DFT results

crystal & space group & system & functional & remark & result \\
\hline
MgSc2CAs & P4/mmm, no. 123 & - & optB86b-vdW & - & N(E) within ~0.2 eV of E_F 0.396 states/eV per atom \\
Cd5ZnS4Se2 & Cm & - & HSE06 & - & theoretical VBM–CBM gap 1.92 eV \\
La2ScAlO6 & P-6m2 & - & r2SCAN & - & m_h* (harmonic average over directions) 1.523 m₀ \\
BeMg2ZnTe4 & P-42m, no. 111 & - & PBEsol & doubtful & CBM effective mass 0.18 m₀ \\
LaCo2In2B & P4/mmm, no. 123 & - & PET-OMat-S (machine-learned potential) & - & elastic stiffness constant C44 69.41 GPa; Poisson's ratio (Voigt–Reuss–Hill average) 0.266; polycrystalline longitudinal sound velocity 4.718 km s⁻¹; isotropic aggregate V_S 2.663 km s⁻¹; elastic Debye temperature θ_D 339.2 K \\
AuAlS2 & C2/c, no. 15 & (001) biaxial strain, ε = -0.75% & r2SCAN & - & lowest optical phonon frequency at Γ (imaginary shown as negative) 55.50 1/cm; average high-frequency dielectric constant 7.697; static refractive index n(0) averaged over directions 2.774 \\
ScTaN2 & P63/mmc & - & r2SCAN+SOC & - & N(E) within ~0.2 eV of E_F 0.018 states/eV per atom \\
MgSnBr6 & R-3, no. 148 & (0001) biaxial strain, ε = -3% & r2SCAN & - & atomic volume 27.7 Å3/atom \\
RbKBi2F8 & C2/m, no. 12 & - & BEEF-vdW & - & atomic volume 19.0 Å3/atom \\
Ca4Ta2O9 & P6_3/m, no. 176 & - & r2SCAN50 & - & theoretical E_g^dir 9.666 eV \\
Pd2InF8 & C2/m & -1% uniaxial strain along [010] & rMS-RPBEl & - & theoretical VBM–CBM gap 0.00 eV \\
phosphorus pentafluoride & P6_3/mmc, no. 194 & at p = 1.5 GPa & vdW-DF2 & without LO-TO splitting & highest Γ-point phonon frequency 899 1/cm \\
ZrGe2C3 & Imm2 & - & PBEsol & - & CBM effective mass 0.35 m₀ \\
TiRh2Cu & P4/mmm & - & r2SCAN & - & 300 K lattice-scattering resistivity in the basal plane 28.36 μΩ cm; phonon-limited resistivity along the c axis at 300 K 48.48 μΩ cm; electron-phonon interaction constant lambda 0.474; electronic mean free path at T = 300 K 3.923 nm \\
Cd7Sn & Fm-3m, no. 225 & lattice fixed to that of Ag7Sn & HSE12 & without LO-TO splitting & highest Γ-point phonon frequency 200 1/cm \\
Hf3NbCN2 & I4mm, no. 107 & - & r2SCAN & - & intrinsic resistivity at 300 K 42.8 μΩ cm \\
La3O4At & P4/mmm, no. 123 & - & r2SCAN & - & lattice parameter a 4.162 angstrom; length of lattice vector c 9.942 angstrom; mass density 6.659 g cm⁻³; ⟨d_NN⟩ 2.533 angstrom \\
CsSr2SbO & P4/mmm, no. 123 & - & MACE-MPA-0 (machine-learned potential) & - & elastic stiffness constant C44 10.98 GPa; Poisson's ratio (Voigt–Reuss–Hill average) 0.273; polycrystalline longitudinal sound velocity 3.590 km s⁻¹; isotropic aggregate V_S 2.007 km s⁻¹; elastic Debye temperature θ_D 213.2 K \\
GaIn2BP4 & Pm & - & r2SCAN & - & highest phonon frequency at q = 0 for the cell used in the calculation 653.9 1/cm \\
ZnHgSe2 & Cm & - & PET-OMat-S+D3(BJ) (machine-learned potential) & - & ΔH_f -0.38 eV per atom \\
Ti2Ta5Nb & I4/mmm & - & LDA+SOC & - & N(E) within ~0.2 eV of E_F 1.605 states/eV per atom \\
Li2LaGaO4 & I-42m & - & r2SCAN+D3(BJ)-ATM & - & ΔH_f -2.67 eV per atom \\
CsRbYInO4 & P2/m, no. 10 & - & r2SCAN & - & lowest optical phonon frequency at Γ (imaginary shown as negative) 58.32 1/cm; average high-frequency dielectric constant 3.814; static refractive index n(0) averaged over directions 1.953 \\
Ba2SH2 & P-3m1 & at 6 GPa & PBEsol & - & lowest optical phonon frequency at Γ (imaginary shown as negative) 81.51 1/cm; average high-frequency dielectric constant 4.814; static refractive index n(0) averaged over directions 2.194; double refraction (n_e − n_o) 0.015 \\